At the r²SCAN+D3(BJ) level, C10H8 (P21/c) shows a lowest zone-center optical phonon frequency (negative if imaginary) of 61.67 cm-1.
According to LDA, GeBi2Sb2S7 (P-3m1, trigonal) has an average volume per atom of 22.7 A^3/atom.
At the HSE06 level, Hf4Se (Pm-3m, cubic) (remark: doubtful: it includes the strain energy of another functional's geometry) shows an E_f of -0.04 eV atom⁻¹.
According to HSE06, Pb2Zn5S5Se2 (R3m) (on the lattice of Cd2Zn5S5Se2) has a theoretical bandgap of 1.59 eV.